Simulation summary

## F-43m InAs host with hafnium incorporated at 3.12% of the indium lattice positions (5.6×10²⁰ cm⁻³), periodic array of neutral dopants, at the undoped r2SCAN+rVV10 lattice, no spin-orbit coupling
r2SCAN results
remark: not checked against measurements; dopant states pin the Fermi level, so the carrier count is an estimate
share of the conduction band edge on Hf: 0.6 %
spin splitting of the conduction band edge (minority minus majority): 0.005 eV